Simulation summary

Compound & System & Theory & Remark & Segregation energy at the most favorable segregation site, referenced to the lowest-energy bulk Al site (negative means segregation is favorable) [eV] \\
\hline
Cu at the grain boundary of a Σ5 (001) twist bicrystal of fcc Al & 1.25 solute atoms per nm² & GGA-PBEsol & the same calculation in r2SCAN missed its lab check & -0.29 \\